DFT (LDA) gives a (001)-oriented rocksalt CrN surface (film thickness 6.1 Å) (remark: not the ground state; doubtful: it includes the strain energy of another functional's geometry) a γ_surf of 1.73 J m-2.

DFT-HSE06 predicts that a (110)-oriented IrNiScTi surface (space group No. 216) (film thickness 6.6 Å) (remark: doubtful: it includes the strain energy of another functional's geometry) has a γ_surf of 1.63 J m-2.